r²SCAN run on (001)-oriented MgRhZn surface (space group I4/mmm, #139), 6.8 Å thin film finished: work function = 3.92 eV
GGA-PBEsol run on (110)-oriented ZrNb3C2N2 surface (space group P4/mmm, #123), 8.9 Å thin film finished: work function = 3.22 eV
r²SCAN run on (11-20)-oriented RhPt3 surface (space group R-3m, #166), 8.2 Å thin film finished: work function = 5.27 eV
optPBE-vdW run on RuTlOCl4 (space group C2/m), sheet, 2 layers (remark: doubtful) finished: work function = 6.83 eV
r²SCAN run on (101)-oriented ThCr2Si2-type BaRh2As2 surface, 11.5 Å thin film finished: work function = 4.05 eV
r2SCAN+D3(BJ)+SOC run on (101)-oriented LaCu2Zn4 surface (space group I4/mmm, #139), 12.1 Å thin film finished: work function = 4.52 eV
GGA-PBEsol run on (110)-oriented Fe4PtNi surface (space group Pmmm, #47), 8.3 Å thin film finished: work function = 5.03 eV
GGA-PBEsol run on (110)-oriented Hf4MoPd3 surface (space group P4/mmm, #123), 11.5 Å thin film finished: work function = 4.11 eV